DFT results

crystal, symmetry, system, method, remark, ¹⁰¹Ru quadrupole coupling constant C_Q [MHz]
monoclinic zirconia, P2_1/c, "Zr-site Ru, charge 0, spin 1, about C1 symmetry, nucleus: Ru with 6 O at 1.89 to 2.17 Å, part of the defect and with the most spin", PBEsol on HSE06 geometries, not checked against measurements, 163